Computed values

Within DFT-PBEsol, the band of the O-H stretch of weakly hydrogen-bonded OH bonded to Si (3 modes per cell) at the reacting site before the step La-O-H* + HfCl4 → La-O-HfCl3* + HCl (earlier: LaCp3 binds at O-H and loses Cp as CpH, then H2O replaces the grafted group's Cp with OH, releasing CpH (twice)) on α-cristobalite SiO2(101) with a single-silanol density of 4.9 nm⁻² (1.6 nm² surface cell) (remark: such values missed their lab check in r2SCAN+rVV10; other bonds also changed, which the equation doesn't show) is found to have a harmonic wavenumber (intensity-weighted mean) of 3616 cm-1. The band of the bend of OH bonded to Al and In (the higher in wavenumber of 2 such; one mode per cell) at the reacting site after the step O-AlCl2* + H2O → O-AlCl(OH)* + HCl (earlier: AlCl3 monomer binds at O-H and loses Cl as HCl) on amorphous InGaZnO4 with 6.9 OH/nm² (1.2 nm² surface cell) was studied in rev-vdW-DF2 (remark: such values missed their lab check in r2SCAN+rVV10; one small patch, and a learned potential made the glass; the product may have lower forms), where its harmonic wavenumber equals 1119 cm-1. The band of the Al-O stretch of OH bonded to Al and Hf (one mode per cell) at the reacting site after the step O-H* + HfCl4 → O-HfCl3* + HCl on amorphous Al2O3 with 7.2 OH/nm² (1.1 nm² surface cell) was studied in rev-vdW-DF2 (remark: such values missed their lab check in r2SCAN+rVV10; one small patch, and a learned potential made the glass; other bonds also changed, which the equation doesn't show; the product may have lower forms), where its harmonic wavenumber equals 615 cm-1. Within DFT-PBEsol, the band of the antisymmetric Co-C stretch of CH bonded to two C and Co (one mode per cell) at the reacting site after the step CoCp(CO)2 → Co(C5H5)(CO)* + CO* on bare Ru(0001) (1.0 nm² cell) (remark: such values missed their lab check in r2SCAN+rVV10; the product may have lower forms) is found to have a harmonic wavenumber of 373 cm-1. The (Ti_Si + Si_N) complex in β-N4Si3 (space group P6_3/m) (charge +2, Cs symmetry, local vibrational mode: the 2nd highest of 2, mostly of atoms other than the defect's Si, in a phonon gap) was studied in HSE06 at r²SCAN's lattice (remark: its lab check passed, but had no case like this; the ground state's spin is unsure; may lie within the host's longitudinal optical band), where its harmonic wavenumber equals 770 cm-1. Within DFT-PBEsol, the band of the bend of CH bonded to two C and Hf (mixed with the C-C stretch of CH bonded to two C and Hf; the 3rd highest in wavenumber of 6 such; 4 modes per cell) at the reacting site after the step O-H* + HfCp2Cl2 → O-Hf(C5H5)2Cl* + HCl on hydroxylated (-111) face of monoclinic-phase HfO2 with singly coordinated OH at 2.3 nm⁻² and bridging OH at 2.3 nm⁻² (1.3 nm² surface cell) (remark: such values missed their lab check in r2SCAN+rVV10; the product may have lower forms) is found to have a harmonic wavenumber (intensity-weighted mean) of 1057 cm-1. Within PBEsol at r²SCAN's lattice, the (Sr_Zr + N_O) complex in monoclinic O2Zr (charge +3, at a 3-fold site of O, C1 symmetry, local vibrational mode: the highest of 2) (remark: its lab check passed, but had no case like this) is found to have a harmonic wavenumber of 1239 cm-1. The (V_S + C_S) complex in 2H-MoS2 (space group P6_3/mmc) (2H polytype, at the measured lattice, charge -1, Cs but nearly C3v symmetry, local vibrational mode: the 3rd highest of 3) was studied in RPBE, where its harmonic wavenumber equals 533 cm-1. The band of the antisymmetric deformation of GeH3 bonded to Ge (2 modes per cell) at the reacting site after the step Ge2H6(g) → Ge2H5* + H* (at two bonded surface atoms (bare Si and bare Si)) on Si(110) covered with hydrogen except at the reacting site (1.3 nm² surface cell) was studied in rev-vdW-DF2 (remark: the product may have lower forms), where its harmonic wavenumber (intensity-weighted mean) equals 855 cm-1. Within PBEsol at r²SCAN's lattice, C on P's site next to a vacancy of P in zinc-blende InP (space group F-43m) (charge +2, Cs symmetry, local vibrational mode: the 2nd highest of 3) is found to have a harmonic wavenumber (64-site cell, one k-point) of 533 cm-1. Within rev-vdW-DF2, the band of the antisymmetric deformation of CH3 bonded to Mo and Si (the higher in wavenumber of 2 such; 2 modes per cell) at the reacting site before the step F* + SiMe3* → SiMe3F (earlier: SiMe3F dissociates at its bond to F) on bare molybdenum (110) substrate (1.1 nm² surface cell) (remark: such values missed their lab check in r2SCAN+rVV10) is found to have a harmonic wavenumber (intensity-weighted mean) of 1412 cm-1. Within r²SCAN+rVV10, the band of the bend of CH bonded to two C and Co (mixed with the C-C stretch of CH bonded to two C and Co; the highest in wavenumber of 6 such; 2 modes per cell) at the reacting site after the step CoCp(CO)2 → Co(C5H5)(CO)* + CO* on bare iridium (111) substrate (1.0 nm² surface cell) (remark: such values missed their lab check in r2SCAN+rVV10; the product may have lower forms) is found to have a harmonic wavenumber (intensity-weighted mean) of 1440 cm-1 and a harmonic wavenumber with D in place of H of 1324 cm-1. Within HSE06 at r²SCAN's lattice, the (N_O + Al_Y) complex in C-type O3Y2 (charge 0, C1 symmetry, local vibrational mode: the highest of 2) (remark: its lab check passed, but had no case like this; may lie within the host's longitudinal optical band) is found to have a harmonic wavenumber of 643 cm-1. The (Li_i + Al_Ge) complex in Ge-I (at the measured lattice, charge 0, C3v symmetry, local vibrational mode: the highest of 4, shared by the defect's Al and Li) was studied in DFT-r2SCAN, where its harmonic wavenumber equals 451 cm-1, its harmonic wavenumber (64-site cell, one k-point) equals 460 cm-1 and its harmonic wavenumber (⁶Li in place of ⁷Li at the defect's Li) equals 461 cm-1. Within DFT-PBEsol, the band of the antisymmetric deformation of CH3 bonded to C (mixed with the scissor of CH2 bonded to C and N; antisymmetric deformation of CH3 bonded to N; 8 modes per cell) at the reacting site after the step Si-H* + Hf(NEtMe)4 → Si-Hf(NEtMe)3* + HNEtMe on hydrogen-terminated Si0.5Ge0.5(100) (2×1 reconstruction, one hydrogen atom at each end of every dimer) (1.2 nm² surface cell) (remark: one random arrangement of the alloy; the product may have lower forms) is found to have a harmonic wavenumber (intensity-weighted mean) of 1411 cm-1. Within r²SCAN+rVV10, the band of the antisymmetric Cu-O stretch of O bonded to three Cu and Hf (one mode per cell) at the reacting site after the step HfCl4 → HfCl3* + Cl* on clean Cu2O(111) (1.2 nm² surface cell) (remark: such values missed their lab check in r2SCAN+rVV10; another termination may be more stable; the product may have lower forms) is found to have a harmonic wavenumber of 522 cm-1. Within PBEsol at r²SCAN's lattice, the point defect Al_La in A-La2O3 (charge -1, Cs but nearly C3v symmetry, local vibrational mode: the highest of 4) (remark: its lab check passed, but had no case like this) is found to have a harmonic wavenumber of 658 cm-1. The band of the bend of NH bonded to three Al (the 3rd highest in wavenumber of 4 such; 2 modes per cell) at the reacting site before the step N-H* + N-Hf(NH2)3* → (N)2Hf(NH2)2* + NH3 (earlier: HfCl4 binds at N-H and loses Cl as HCl, then NH3 replaces the grafted group's Cl with NH2, releasing HCl (three times)) on (NH2 + H)/AlN(10-10) at full coverage (one NH2 atop each surface Al, one H atop each surface N) (0.9 nm² surface cell) was studied in DFT-PBEsol (remark: another conformer than in r2SCAN+rVV10), where its harmonic wavenumber (intensity-weighted mean) equals 884 cm-1. The (H_i + Na_Mg) complex in B1 MgO (charge 0, Cs symmetry, local vibrational mode: the 2nd highest of 3, a bend or wag of H across its bond to O) was studied in RPBE at r²SCAN's lattice, where its harmonic wavenumber equals 1186 cm-1. Within PBEsol at r²SCAN's lattice, the (Zn_In + N_O) complex in bixbyite In2O3 (charge -1, C1 symmetry, local vibrational mode: the only one, mainly a stretch of In-N) (remark: its lab check passed, but had no case like this) is found to have a harmonic wavenumber of 646 cm-1.